Simulation summary

At the r²SCAN level, a (1 1 0) slab of CsKAgSb [#40] (d_slab = 5.1 Å) shows an E_vac − E_CBM of 1.86 eV. At the WC level, the (110) surface of Rb2PdCl3I [Amm2] (10.3 Å film) shows an E_vac − E_CBM of 3.92 eV. According to r²SCAN, the (110) surface of CsK2Sb [Fm-3m] (6.0 Å film) has an E_vac − E_CBM of 1.58 eV. In the lab, CsK2Sb (Fm-3m) shows an electron affinity of 1.1 eV. According to GGA-PBEsol, a (1 1 0) slab of Ga2Al3N5 [#139] (d_slab = 8.2 Å) has an E_vac − E_CBM of 3.01 eV. At the GGA-PBEsol level, a (1 1 0) slab of BNbO4 [#216] (d_slab = 8.1 Å) shows an E_vac − E_CBM of 5.20 eV. According to r²SCAN, a (0 0 1) slab of Cs2MgCl4 [#139] (d_slab = 8.4 Å) has an E_vac − E_CBM of 0.48 eV. According to r²SCAN, the (11-20) surface of LaNiO3 [R-3c] (5.4 Å film) has an E_vac − E_CBM of 5.74 eV. At the HSE level, a (1 1 0) slab of Cd2SeTe [#122] (d_slab = 6.7 Å) shows an E_vac − E_CBM of 3.69 eV. According to r2SCAN+D3(BJ), a sheet of orthorhombic CuGeO3 [Pmma] (1 layer) (remark: not the ground state) has an E_vac − E_CBM of 5.83 eV. According to r²SCAN, the (100) surface of CdZn2S3 [Imm2] (9.7 Å film) has an E_vac − E_CBM of 3.73 eV. At the TASK level, a sheet of ZrSSe [Pmn21] (1 layer) shows an E_vac − E_CBM of 4.84 eV. At the LDA level, a (11-20) slab of Na2ScO6I [#148] (d_slab = 5.5 Å) shows an E_vac − E_CBM of 4.37 eV. At the rSCAN level, the (100) surface of In5P3As2 [C2] (18.8 Å film) shows an E_vac − E_CBM of 3.63 eV. According to r2SCAN+SOC, a (1 0 0) slab of MgTl2SiTe4 [#121] (d_slab = 12.5 Å) has an E_vac − E_CBM of 4.73 eV. At the mBEEF level, a (11-20) slab of KIrS2 [#166] (d_slab = 7.4 Å) shows an E_vac − E_CBM of 3.07 eV. At the PBEsol+U level, a (0 0 1) slab of VAlF5 [#71] (d_slab = 7.6 Å) shows an E_vac − E_CBM of 4.24 eV. According to r²SCAN, a (0 1 0) slab of MnTiVS4 [#8] (d_slab = 4.9 Å) (remark: doubtful) has an E_vac − E_CBM of 4.87 eV. At the r2SCAN+D4 level, a (1 1 0) slab of FrK2As [#225] (d_slab = 11.7 Å) shows an E_vac − E_CBM of 1.90 eV. At the HSE level, a (11-20) slab of Li2UN2 [#164] (d_slab = 3.4 Å) (remark: doubtful) shows an E_vac − E_CBM of 2.10 eV. At the optB86b-vdW level, an atomically thin sheet of Hf2ZrS3Se3 [#157] (1-layer slab) shows an E_vac − E_CBM of 5.18 eV. According to r2SCAN+rVV10, a (0 1 0) slab of Mg2TaN3 [#12] (d_slab = 13.9 Å) has an E_vac − E_CBM of 4.17 eV. At the SCAN level, an atomically thin sheet of Sn4SSe7 [#8] (1-layer slab) (remark: doubtful) shows an E_vac − E_CBM of 5.22 eV. According to GGA-PBEsol, a (0 0 1) slab of RhNbO4 [#13] (d_slab = 12.8 Å) has an E_vac − E_CBM of 5.64 eV. At the GGA-PBEsol level, a (1 0 0) slab of BeCN2 [#119] (d_slab = 14.8 Å) shows an E_vac − E_CBM of 2.44 eV.